First-principles data

## zirconium selenide (ZrSe2) (R-3m, #166)
HSEsol results
computed bandgap energy: 0.8 eV
lab value: ZrSe2 (phase not stated): band gap 1.2 eV (single crystal, 298 K, indirect, E perpendicular to c, optical transmission)

## La-Ir-Pt-Cd compound La2Ir5PtCd (Cm, #8)
PET-OMAD-S (machine-learned potential) results
average volume per atom: 19 Å^3/atom

## CuAgCdGeSe2Te2 (P1, #1), +2% uniaxial strain along [010], other dimensions held
r²SCAN0 results
computed minimum vertical band gap: 1.375 eV

## copper aluminum selenide (CuAlSe2) (Cm, #8), on the lattice of CuAlS2
DFT-r2SCAN results
average nearest-neighbor distance: 2.251 Å
mean distance between the selenium site and the 4 closest atoms: 2.298 Å

## SrYF5 (C2/c)
PET-MAD-S 1.6 (machine-learned potential) results
lowest zone-center optical phonon frequency (negative if imaginary): 43.89 cm-1

## CrAgNi2 (F222)
SOGGA11 results
net spin moment: 0.0 μB per atom

## Co-Al compound Co7Al2 (P-3m1, #164)
BEEF-vdW results
computed bandgap energy: 0.0 eV

## pyrite-type SiP2
DFT-r2SCAN results
polycrystalline Poisson's ratio ν (Hill average): 0.193
polycrystalline longitudinal elastic wave velocity v_l: 8.733 km s⁻¹
polycrystalline transverse sound velocity: 5.387 km s⁻¹
Debye temperature from elastic constants: 708.2 K

## calcium mercury germanide (CaHgGe) (P6_3mc, #186)
DFT (LDA) results
formation energy per atom: -0.6 eV atom⁻¹

## Zr-Ir compound ZrIr7 (Fm-3m, #225)
PET-OMat-S (machine-learned potential) results
average volume per atom: 15 Å^3/atom

## Ta-V-W compound Ta4VW5 (P4/mmm, #123)
PBEsol+DMFT results
largest long-lived d-shell local moment in the paramagnetic state: 0.138 Bohr magnetons
highest instantaneous on-site magnetic moment of the d electrons: 1.787 Bohr magnetons
m*/m_band: 1.033

## molybdenum hafnium tantalum carbide (Mo3Hf2Ta3C8) (P2/m, #10)
DFT-PBEsol results
average volume per atom: 11 Å^3/atom